Compound  Space group  System  Method  Phonon frequency below which 50% of the heat is carried for a grain size of 100 nm [cm-1]  Phonon frequency below which 90% of the heat is carried for a grain size of 100 nm [cm-1]
CdZnSi2As4  I-4  at 600 K  r²SCAN  53  143